DFT results

PBEsol predicts that Ti substituting for Mo in Mo$_3$Te$_4$ (space group R-3) (1 of 12 replaced) has a calculated energy separation between the highest filled and lowest empty states of 0.000 eV.

HSEsol gives a neutral vacancy on the Cl sublattice (site 3 of 3) in BrCl$_3$CuFe (space group P1) (24 atoms/cell) a calculated energy separation between the highest filled and lowest empty states of 1.293 eV, a M$_{tot}$ per cell of 1 μ_B and a largest on-site spin moment of 3.950 μ_B.

HSE06 gives vanadium substituting for Si in zinc-blende CSi (with 12.5% vanadium) a calculated energy separation between the highest filled and lowest empty states of 1.243 eV, a M$_{tot}$ per cell of 1 μ_B and a largest on-site spin moment of 0.992 μ_B.

PBEsol predicts that Pt substituting for Ta in baddeleyite-type NOTa (1 of 8 replaced) has a calculated energy separation between the highest filled and lowest empty states of 0.250 eV.

DD-r2SCANH predicts that Ti substituting for vanadium in CoO$_4$V (space group C2/m) (1 of 6 replaced) has a calculated energy separation between the highest filled and lowest empty states of 1.695 eV, a M$_{tot}$ per cell of 1 μ_B and a largest on-site spin moment of 0.878 μ_B.

r2SCAN+rVV10 predicts that Ni substituting for Sn in kesterite Cu$_2$Se$_4$SnZn (space group I-4) (1 of 5 replaced) has a calculated energy separation between the highest filled and lowest empty states of 0.000 eV.

DD-RSH-CAM gives Ga substituting for Sn in SnSSe (space group P63mc) (1 in 8) a calculated energy separation between the highest filled and lowest empty states of 0.000 eV.

BLYP gives Si substituting for Ga (site 3 of 4) in Ga$_2$InP$_3$ (space group P3m1) (1 of 12 replaced) a calculated energy separation between the highest filled and lowest empty states of 0.000 eV.